DFT results

Within r2SCAN, the H impurity in the coherent twin boundary (Σ3 [1-10](111) symmetric tilt) of FCC Rh (solute coverage of 1.33 nm⁻²) (remark: this method missed its lab check; the solute's site lies off the boundary plane) is found to have a segregation energy from its most stable site in bulk Rh (negative if bound) (most stable site) of 0.00 eV.